DFT results

HfTiV2Ge2 [I4mm, no. 107] was studied in HSE06, where its density of states within about 0.4 eV of the Fermi level equals 0.421 states/eV per atom. the BaIn4Sb2(010) surface [C2/m, no. 12] (10.2 Å thick) was studied in PBEsol, where its surface energy equals 0.44 J/m². the Hf2ZrMo3N6(10-10) surface [P-62m, no. 189] (8.8 Å thick) was studied in vdW-DF-C09, where its density of states within about 0.2 eV of the Fermi level equals 0.459 states/eV per atom. Substitutional Ti on the Rh site in AcRhH6 [R-3m, no. 166] (1 in every 4 substituted) was studied in PBEsol, where its net spin moment of the cell equals 1 μB and its largest spin moment on one atom equals 0.456 μB. A neutral Hf vacancy in HfTi3Zn4 [P4/mmm] (32-atom cell, from the pure elements) was studied in r2SCAN, where its defect formation energy equals 1.88 eV. Measurements on undoped C (phase not stated) find a band gap of 5.47 eV (indirect). A neutral C vacancy (site 4 of 4) in M-carbon (C) [C2/m] (32-atom cell) was studied in PBEsol, where its calculated widest gap near the Fermi level equals 1.356 eV and its calculated gap between filled and empty levels equals 0.128 eV. Within LDA, ordered InP0.625As0.375 [Cm, no. 8] (remark: doubtful: it includes the strain energy of another functional's geometry) is found to have an energy of formation of -0.21 eV per atom. Within PBEsol, Mn substituting for Ni (next to 4 Ir and 8 Ni) in IrRhNi2 [P4mm] (1 in 16) is found to have a substitution energy of -0.45 eV. Substitutional Se on the O site (site 3 of 3) in La3SnO3 [P-1, no. 2] (1 in every 12 substituted) was studied in HSE06 (remark: doubtful), where its density of states within about 0.4 eV of the Fermi level equals 0.158 states/eV per atom. The neutral In vacancy in Pd5CuIn2 [Pbam, no. 55] (supercell of 32 atoms) was studied in HSEsol, where its density of states within about 0.4 eV of the Fermi level equals 0.271 states/eV per atom. The neutral Ga vacancy (next to 2 As and 2 Sb) in Ga4PAs2Sb [P-4m2, no. 115] (32-atom supercell, referenced to the pure elements) was studied in PBEsol (remark: doubtful), where its defect formation energy equals 1.83 eV. Within MACE-MPA-0 (machine-learned potential), CsCrTe2 [C2/m, no. 12] is found to have a volume of 33.6 Å³ per atom.